DFT results

Ba-Au-Ga compound BaAuGa2 in R-3m, (11-20)-oriented surface, 4.4 Å film; DFT-r2SCAN; electronic density of states near the Fermi level (within about 0.2 eV): 0.979 states/eV per atom
Mo2S3Se in Pmc21; N12-SX; computed minimum direct band gap: 2.036 eV
Sc3Se2S2 in C2/m; DFT-r2SCAN; E_form: -2.10 eV/atom
InAu7Ge2 (indium gold germanide) in I4/mmm, (100)-oriented surface, 6.5 Å film; DFT-PBEsol; mean nearest-neighbor separation: 2.660 Å; slab thickness d between the centres of the outermost atoms: 4.874 Å; minimum nearest-neighbour distance: 2.589 Å
La-Pd compound La3Pd in Cmcm; DFT-r2SCAN; lattice parameter a: 3.961 Å; cell length b: 12.42 Å; unit-cell parameter c: 10.24 Å
TaPd6Cu5, (010) film, about 12 Å thick ({110} on the underlying tetragonal axes), with Ag for the outermost Cu; DFT-PBEsol; computed E_gap: 0.00 eV
FeIn2Se4 (iron indium selenide) in I-4, Bi_Fe, 1 in 5; AM05 (remark: doubtful: it includes the strain energy of another functional's geometry); ΔE_sub: -0.08 eV
Hf-Cu-Sn compound HfCuSn in P31m, Zn_Cu, 1 in 9; DFT-PBEsol; ΔE_sub: 0.38 eV